HgRh2S4 in Fd-3m, start: HSE06 / G0W0 from HSE06 (with r2SCAN's spin-orbit coupling added) / smallest direct quasiparticle gap from G0W0 on top of HSE06, including SOC 1.83 eV / minimum direct gap minus fundamental gap (G0W0 on HSE06, with spin-orbit coupling) 0.06 eV
rubidium aluminum oxide (Rb3AlO3) in C2/m, start: HSE06 / G0W0 from HSE06 (with r2SCAN's spin-orbit coupling added) / smallest direct quasiparticle gap from G0W0 on top of HSE06, including SOC 5.87 eV / minimum direct gap minus fundamental gap (G0W0 on HSE06, with spin-orbit coupling) 0.00 eV
cadmium aluminum oxide (CdAl2O4) in Pnma, start: HSE06 / G0W0 from HSE06 (with r2SCAN's spin-orbit coupling added) / smallest direct quasiparticle gap from G0W0 on top of HSE06, including SOC 5.65 eV / minimum direct gap minus fundamental gap (G0W0 on HSE06, with spin-orbit coupling) 0.00 eV
ZnGeO3 in C2/c, start: HSE06 / G0W0 from HSE06 (with r2SCAN's spin-orbit coupling added) / smallest direct quasiparticle gap from G0W0 on top of HSE06, including SOC 5.34 eV / minimum direct gap minus fundamental gap (G0W0 on HSE06, with spin-orbit coupling) 0.18 eV
CaHg3Cd3O6(OH)Cl in C2/m, start: HSE06 / G0W0 from HSE06 (with r2SCAN's spin-orbit coupling added) / smallest direct quasiparticle gap from G0W0 on top of HSE06, including SOC 2.96 eV / minimum direct gap minus fundamental gap (G0W0 on HSE06, with spin-orbit coupling) 0.00 eV